DFT results

* HfTe3 [P21/m], dilute Ta solute: r2SCAN+rVV10 (remark: it replaces Hf; with a chemical potential of -2.89 eV for the replaced atom) solution energy referenced to the solute's elemental chemical potential -1.31 eV